With DFT-PBE, we obtain for Ga3Al2PAs4 [R3m] a cell volume per atom of 23.1 Å3/atom.